Simulation summary

compound	space group	method	directional harmonic mean hole mass ⟨1/m$_{h}$*⟩⁻¹ [m_e]
Y$_{3}$Sc$_{2}$GaN$_{6}$	Cm, #8	DFT-PBE	0.488